DFT results

We ran HSE on the (11-20) surface of NiCuAl3 (R3m) (5.5 Å film) and found that its workfunction is 4.34 eV.
When Sc substituting for Ta in A15 Ta3Au (Pm-3n) (16.7% Sc) is calculated with r2SCAN+SOC, the average DOS within approximately ±0.4 eV of the Fermi level is 0.789 states/eV per atom.
When the tetragonal MnAu4Ag(101) surface (P4/mmm, tetragonal) (12.5 Å film) is calculated with HSE (remark: not the ground state), the calculated energy gap is 0.00 eV.
We ran HISS+SOC on the cubic VRuRhZn(110) surface (F-43m, cubic) (8.4 Å film) and found that its calculated energy gap is 0.00 eV.
We ran optB88-vdW on N substituting for O (N_O) in triclinic WTlOBr4 (P-1, triclinic) (1 in 4) and found that its average DOS within approximately ±0.4 eV of the Fermi level is 0.529 states/eV per atom.
We ran HSE on the monoclinic AlB2P2As(100) surface (C2, monoclinic) (10.3 Å film) and found that its specific surface energy is 1.29 J m⁻².
We ran PET-OMat-S (machine-learned potential) on Ag substituting for Hg (next to 4 Te) in Hg4STe3 (P-4m2) (1 in 16) and found that its ΔE_sub is 0.24 eV.
We ran r2SCAN+D3(BJ) on Ge substituting for O (Ge_O) (site 8 of 8) in monoclinic SiO2 (C2/m, monoclinic) (1 in 24) and found that its calculated maximum gap around the Fermi energy is 2.966 eV and its calculated energy separation between the highest filled and lowest empty states is 2.966 eV. Experiment gives undoped SiO2 (phase not stated) a band gap of 9.0 eV (300 K).
When the (100) surface of MgPtIn (I4mm) (13.9 Å film) is calculated with mBEEF, the workfunction is 4.06 eV.
When the orthorhombic BaSrSi(100) surface (Pnma, orthorhombic) (4.2 Å film) is calculated with HSE, the ionization potential is 2.36 eV.
We ran r²SCAN on a neutral In monovacancy (V_In) (site 2 of 2) in rhombohedral In2Ga5PAs6 (R3m, rhombohedral) (42-atom cell) and found that its average outward breathing displacement of the defect's nearest neighbours is -0.383 Å and its largest atomic shift in the host crystal is 0.482 Å.
When the (100) surface of TiPd5Cu2 (I4/mmm) (7.9 Å film) is calculated with HSE (remark: doubtful: it includes the strain energy of another functional's geometry), the specific surface energy is 1.60 J m⁻².
When the trigonal Cs2PtF6(10-10) surface (P-3m1, trigonal) (10.7 Å film) is calculated with HSEsol (remark: doubtful: it includes the strain energy of another functional's geometry), the specific surface energy is 0.18 J m⁻².
When trigonal TaNb9C5 (P3m1, trigonal) is calculated with r²SCAN, the lattice parameter a is 3.131 Å and the c is 24.90 Å.
We ran HSE on tetragonal B5N2P2As (I-4m2, tetragonal) and found that its calculated maximum gap around the Fermi energy is 1.075 eV and its calculated energy separation between the highest filled and lowest empty states is 1.075 eV.
We ran GGA-PBEsol on Hg substituting for Ga (Hg_Ga) in tetragonal Fe2NiGa (I4/mmm, tetragonal) (1 in 9) and found that its average DOS within approximately ±0.4 eV of the Fermi level is 0.873 states/eV per atom, its near-E_F spin polarization is -26.91 %, its M_tot per cell is 41.87 μB and its maximum local spin moment is 2.269 μB.
When monoclinic Cu4Ga3FeS8 (C2, monoclinic) is calculated with PBEsol+DMFT, the largest long-lived d-shell local moment in the paramagnetic state is 3.217 μB and the highest instantaneous on-site magnetic moment of the d electrons is 3.314 μB.
We ran GGA-PBEsol on neutral O at an interstitial site (O_i) in trigonal PdS (P-3m1, trigonal) (under +2% of biaxial strain in the (0001) plane, 36-atom cell) and found that its average DOS within approximately ±0.4 eV of the Fermi level is 0.550 states/eV per atom.
When the (100) surface of Pb4CdS5 (Immm) (8.2 Å film) is calculated with revTPSS (remark: doubtful: the cells may differ in a second way, such as a distortion that only some of them made, so their differences needn't come from the stated change), the ionization potential is 4.71 eV.
When a freestanding sheet of monoclinic Tl4ZrSe4 (C2/m, monoclinic) (2 layers) is calculated with r2SCAN+rVV10, the energy of cleavage is 0.46 J m⁻².
We ran GGA-PBEsol on the orthorhombic AgInSe2(100) surface (11.0 Å film) and found that its ionization potential is 5.57 eV.
When Pt substituting for Ag in Au6Ag2Zn3 (C2/m) (1 in 6) is calculated with r2SCAN+SOC (remark: doubtful), the average DOS within approximately ±0.4 eV of the Fermi level is 0.260 states/eV per atom.
We ran optPBE-vdW on a (100) film of Ca2CuFeO3S (about 8 Å thick, with Mn for the outermost Fe) and found that its average DOS within approximately ±0.2 eV of the Fermi level is 0.253 states/eV per atom, its near-E_F spin polarization is -30.95 % and its maximum local spin moment is 3.422 μB.
When orthorhombic LaHfAu2Ga2 (Amm2, orthorhombic) is calculated with HISS, the average DOS within approximately ±0.4 eV of the Fermi level is 0.509 states/eV per atom.